First-principles data

Q: What does r2SCAN meta-GGA give for SrZnGeSe4 (#23)?
A: The total magnetic moment per atom is 0.00 μB per atom.

Task: estimate the r2SCAN meta-GGA result for Ba2PdH6 (#69).
Answer: total magnetic moment per atom 0.00 μB per atom

Task: estimate the r2SCAN+rVV10 result for Sn2SiS4 (#4).
Answer: total magnetic moment per atom 0.00 μB per atom

Task: estimate the HSE06 hybrid DFT result for KLaO2 (#129).
Answer: total magnetic moment per atom 0.00 μB per atom

Q: What does r2SCAN meta-GGA give for CaScTcH6 (F-43m)?
A: The total magnetic moment per atom is 0.00 μB per atom.

Q: What does GGA-PBEsol give for CaPd3 (#221)?
A: The total magnetic moment per atom is 0.00 μB per atom.

Q: What does r2SCAN+rVV10 give for Ra2P2S6 (#2)?
A: The total magnetic moment per atom is 0.00 μB per atom.

Task: estimate the r2SCAN+D4 result for BiThO3(IO3) (#61).
Answer: total magnetic moment per atom 0.00 μB per atom

Q: What does r2SCAN meta-GGA give for TlGaBi (#194)?
A: The total magnetic moment per atom is 0.00 μB per atom.

Q: What does BEEF-vdW give for YRuP (Pnma)?
A: The total magnetic moment per atom is 0.00 μB per atom.

Task: estimate the vdW-DF3-opt2 result for RbPtSi (P4/nmm).
Answer: total magnetic moment per atom 0.00 μB per atom

Q: What does r2SCAN+rVV10 give for TlInSe2 (#59)?
A: The total magnetic moment per atom is 0.00 μB per atom.

Q: What does r2SCAN meta-GGA give for CsSb(PO4)2 (R-3)?
A: The total magnetic moment per atom is 0.00 μB per atom.

Task: estimate the r2SCAN+rVV10 result for Rb2Ge2O5 (#155).
Answer: total magnetic moment per atom 0.00 μB per atom

Q: What does r2SCAN meta-GGA give for NaCaPtH6 (#216)?
A: The total magnetic moment per atom is 0.00 μB per atom.

Task: estimate the r2SCAN meta-GGA result for Tm2AlGe2 (#127) (remark: 4f moments left out).
Answer: total magnetic moment per atom 0.00 μB per atom

Task: estimate the r2SCAN meta-GGA result for Sn3Se2S4 (#164).
Answer: total magnetic moment per atom 0.00 μB per atom

Q: What does r2SCAN meta-GGA give for MgNi3Be2 (#191)?
A: The total magnetic moment per atom is 0.00 μB per atom.

Q: What does r2SCAN meta-GGA give for ThTe (Pm-3m)?
A: The total magnetic moment per atom is 0.00 μB per atom.

Q: What does r2SCAN meta-GGA give for Th2SnTe (Fm-3m)?
A: The total magnetic moment per atom is 0.36 μB per atom.

Q: What does r2SCAN meta-GGA give for cubic CsSnBr3 (#221)?
A: The total magnetic moment per atom is 0.00 μB per atom.

Q: What does r2SCAN meta-GGA give for orthorhombic AgSCN (#58)?
A: The total magnetic moment per atom is 0.00 μB per atom.

Q: What does r2SCAN meta-GGA give for AgOsO3 (#227)?
A: The total magnetic moment per atom is 0.00 μB per atom.

Task: estimate the r2SCAN+U+rVV10 result for BaSr2NiO4 (#71).
Answer: total magnetic moment per atom 0.00 μB per atom